RPBE predicts that grain-boundary diffusion of Cu in the fcc Rh Σ5 (001) twist boundary (remark: the same calculation in r2SCAN missed its lab check) has a migration energy of the Cu–vacancy pair on Rh sites along [310] of 0.46 eV and a migration energy of the Cu–vacancy pair on Rh sites along [-130] of 0.46 eV.